Computed values

A neutral Sc vacancy (next to 2 Co and 6 Ru) in Sc6Ru5Co (space group Immm) (24-atom cell) was studied in HISS, where its electronic density of states near the Fermi level (within about 0.4 eV) equals 0.456 states/eV per atom.